DFT results

| compound | symmetry | method | result |
|---|---|---|---|
| Ag2BaSSiTe3 | Cm | MACE-MPA-0 (machine-learned potential) | E_form -0.6 eV atom⁻¹ |
| Hg3Cd3S5Se | P3m1 | DFT-PBEsol | volume per atom 26 Å³/atom |